Within PBEsol, ZnTi$_{2}$Te$_{4}$ (C2/m) is found to have an elastic Debye temperature θ$_{D}$ of 230.3 K.
In$_{3}$Al$_{2}$Ga$_{2}$Sb$_{2}$As$_{5}$ (Cm) was studied in PET-OMat-S (machine-learned potential), where its elastic Debye temperature θ$_{D}$ equals 260.6 K.
Hf$_{3}$Nb$_{3}$Pt$_{2}$ (Pmm2) was studied in r2SCAN, where its elastic Debye temperature θ$_{D}$ equals 322.6 K.
Nb$_{3}$InN (Cmcm) was studied in r2SCAN, where its elastic Debye temperature θ$_{D}$ equals 320.1 K.
TiCuGa$_{2}$ (Cmcm) (same cell size and shape as ScCuGa$_{2}$) was studied in PBEsol, where its elastic Debye temperature θ$_{D}$ equals 318.0 K.
Zr6RuS (P-1) was studied in PBEsol, where its elastic Debye temperature θ$_{D}$ equals 313.6 K.
CaRhO$_{6}$Br (P312) (same cell size and shape as SrRhO$_{6}$Br) was studied in r2SCAN, where its elastic Debye temperature θ$_{D}$ equals 443.1 K.
Within HSE06, Li6MoO6 (R-3) is found to have an elastic Debye temperature θ$_{D}$ of 570.8 K.
KYS$_{2}$ (P6$_{3}$/mmc) was studied in PBEsol, where its elastic Debye temperature θ$_{D}$ equals 341.2 K.
Within PBEsol, AlGa2N2P (Imm2) is found to have an elastic Debye temperature θ$_{D}$ of 574.3 K.
Within PBEsol, Pt$_{2}$NiSn (P4/mmm) is found to have an elastic Debye temperature θ$_{D}$ of 308.1 K.
MgSc$_{2}$SiN$_{4}$ (I-42m) (same cell size and shape as MgGa$_{2}$SiN$_{4}$) was studied in r2SCAN, where its elastic Debye temperature θ$_{D}$ equals 411.4 K.
Within r2SCAN, Pd6Au5In (P2/m) (on the lattice of Pd6Au5Ag) is found to have an elastic Debye temperature θ$_{D}$ of 211.1 K.
Within PBEsol, SrAl$_{2}$ (P6/mmm) (same cell size and shape as SrGa$_{2}$) is found to have an elastic Debye temperature θ$_{D}$ of 359.6 K.
AgAlGeSe4 (I-4) was studied in PBEsol, where its elastic Debye temperature θ$_{D}$ equals 223.8 K.
Within PBEsol, MoRu$_{5}$ (Cmmm) is found to have an elastic Debye temperature θ$_{D}$ of 522.5 K.